First-principles data

Calculations on the aqueous equilibrium [WO3(OH)]⁻ + C6H6O2 ⇌ [WO2(C6H4O2)(OH)(H2O)]⁻ (ligand, in any protonation state: catecholate) with LC-ωPBE-D3(BJ)/SMD//B3LYP-D4 with no outer waters (remark: not checked against measurements, and ωB97M-V/SMD's mean absolute error on binding constants is 8.1 log units) yield a log10 of the equilibrium constant at 25 °C of 3.9.
Calculations on the aqueous ligand substitution [SbF2(OH)4]⁻ + HF → [SbF3(OH)3]⁻ + H2O with r2SCAN-D4/SMD//B3LYP-D4 with 12 explicit outer waters (remark: not checked against measurements, and ωB97M-V/SMD's mean absolute error on binding constants is 1.8 log units) yield a log10 of the equilibrium constant at 25 °C of 2.3.
Calculations on the aqueous equilibrium [TaO(OH)3(H2O)2] + C3H7NO2 ⇌ [TaO(C3H7NO2)(OH)3(H2O)] + H2O (ligand, in any protonation state: L-alaninate) with LC-ωPBE-D3(BJ)/SMD//B3LYP-D4 with no outer waters (remark: not checked against measurements, and ωB97M-V/SMD's mean absolute error on binding constants is 8.1 log units) yield a log10 of the equilibrium constant at 25 °C of 4.1.
With ωB97M-V/SMD//B3LYP-D4 with no outer waters, we obtain for the aqueous equilibrium [MoO2(PO4)(OH)(H2O)]²⁻ + H3PO4 ⇌ [MoO2(HPO4)(H2PO4)(OH)(H2O)]²⁻ (ligand, in any protonation state: phosphate) (remark: not checked against measurements, and ωB97M-V/SMD's mean absolute error on binding constants is 8.1 log units) a log10 of the equilibrium constant at 25 °C of 6.3 and a standard Gibbs energy of reaction at 25 °C of -35.9 kJ/mol.